RbK3Se2Br6Cl6 (R3m, rhombohedral); SevenNet-l3i5 (machine-learned potential) (remark: doubtful: it includes the strain energy of another functional's geometry); enthalpy of mixing ΔH_mix from the R-3m end members K2SeBr3Cl3 and Rb2SeBr3Cl3 0.344 meV/atom
RbKSeBr3Cl3 (R3m, rhombohedral); PBE+D3(BJ) (remark: doubtful: the cell and its end members may not have kept one structure); enthalpy of mixing ΔH_mix from the R-3m end members K2SeBr3Cl3 and Rb2SeBr3Cl3 0.719 meV/atom